DFT results

YCu4Al [Cmmm, #65]; DFT-r2SCAN; absorptive part of the interband relative permittivity at 3 eV 7.2; absorptive part of the interband relative permittivity at 5 eV 7.8
Ta6Nb5Rh [Immm, #71]; DFT-r2SCAN; absorptive part of the interband relative permittivity at 3 eV 17; absorptive part of the interband relative permittivity at 5 eV 17
ZrNbTe3 [C2/m]; r²SCAN+rVV10; absorptive part of the interband relative permittivity at 0.5 eV 6.5; absorptive part of the interband relative permittivity at 0.75 eV 8.0; absorptive part of the interband relative permittivity at 1 eV 12; absorptive part of the interband relative permittivity at 1.25 eV 13; absorptive part of the interband relative permittivity at 1.5 eV 13; absorptive part of the interband relative permittivity at 2 eV 15
HfNb8B12 [Immm]; DFT-r2SCAN; absorptive part of the interband relative permittivity at 3 eV 16; absorptive part of the interband relative permittivity at 5 eV 12
Ti2Pd9Cu [P4/mmm]; DFT-r2SCAN; absorptive part of the interband relative permittivity at 0.5 eV 42; absorptive part of the interband relative permittivity at 0.75 eV 33; absorptive part of the interband relative permittivity at 1 eV 27; absorptive part of the interband relative permittivity at 1.25 eV 38; absorptive part of the interband relative permittivity at 1.5 eV 50; absorptive part of the interband relative permittivity at 2 eV 36
RuRh6Zn [P4/mmm, #123]; DFT-r2SCAN; absorptive part of the interband relative permittivity at 3 eV 18; absorptive part of the interband relative permittivity at 5 eV 5.0
MgNi2Ga5 [Immm, #71]; DFT-r2SCAN; absorptive part of the interband relative permittivity at 3 eV 20; absorptive part of the interband relative permittivity at 5 eV 7.5
CoPtCuGa [F-43m, #216]; DFT-r2SCAN; absorptive part of the interband relative permittivity at 0.5 eV 48; absorptive part of the interband relative permittivity at 0.75 eV 71; absorptive part of the interband relative permittivity at 1 eV 52; absorptive part of the interband relative permittivity at 1.25 eV 30; absorptive part of the interband relative permittivity at 1.5 eV 22; absorptive part of the interband relative permittivity at 2 eV 13
YCu8Ag3 [R3m, #160]; DFT-r2SCAN; absorptive part of the interband relative permittivity at 0.5 eV 117; absorptive part of the interband relative permittivity at 0.75 eV 91; absorptive part of the interband relative permittivity at 1 eV 46; absorptive part of the interband relative permittivity at 1.25 eV 29; absorptive part of the interband relative permittivity at 1.5 eV 21; absorptive part of the interband relative permittivity at 2 eV 12
TaNb12In3 [Pmmm, #47]; DFT-r2SCAN; absorptive part of the interband relative permittivity at 0.5 eV 131; absorptive part of the interband relative permittivity at 0.75 eV 75; absorptive part of the interband relative permittivity at 1 eV 51; absorptive part of the interband relative permittivity at 1.25 eV 42; absorptive part of the interband relative permittivity at 1.5 eV 35; absorptive part of the interband relative permittivity at 2 eV 25
CaMg14Al [Amm2, #38]; DFT-r2SCAN; absorptive part of the interband relative permittivity at 0.5 eV 192; absorptive part of the interband relative permittivity at 0.75 eV 118; absorptive part of the interband relative permittivity at 1 eV 63; absorptive part of the interband relative permittivity at 1.25 eV 37; absorptive part of the interband relative permittivity at 1.5 eV 21; absorptive part of the interband relative permittivity at 2 eV 9.3
LaCo2SiP [I4mm, #107]; DFT-r2SCAN; absorptive part of the interband relative permittivity at 0.5 eV 37; absorptive part of the interband relative permittivity at 0.75 eV 30; absorptive part of the interband relative permittivity at 1 eV 16; absorptive part of the interband relative permittivity at 1.25 eV 12; absorptive part of the interband relative permittivity at 1.5 eV 13; absorptive part of the interband relative permittivity at 2 eV 14
Mg7Ag2Zn2 [Imm2, #44]; DFT-r2SCAN; absorptive part of the interband relative permittivity at 0.5 eV 142; absorptive part of the interband relative permittivity at 0.75 eV 86; absorptive part of the interband relative permittivity at 1 eV 49; absorptive part of the interband relative permittivity at 1.25 eV 33; absorptive part of the interband relative permittivity at 1.5 eV 28; absorptive part of the interband relative permittivity at 2 eV 15
Zr2Co [Pnma, #62]; DFT-r2SCAN; absorptive part of the interband relative permittivity at 3 eV 22; absorptive part of the interband relative permittivity at 5 eV 9.9
MgNi2Sn2 [Pmmn, #59]; DFT-r2SCAN; absorptive part of the interband relative permittivity at 0.5 eV 27; absorptive part of the interband relative permittivity at 0.75 eV 22; absorptive part of the interband relative permittivity at 1 eV 29; absorptive part of the interband relative permittivity at 1.25 eV 21; absorptive part of the interband relative permittivity at 1.5 eV 21; absorptive part of the interband relative permittivity at 2 eV 16
TiCr2B4 [Immm, #71]; DFT-r2SCAN; absorptive part of the interband relative permittivity at 3 eV 15; absorptive part of the interband relative permittivity at 5 eV 11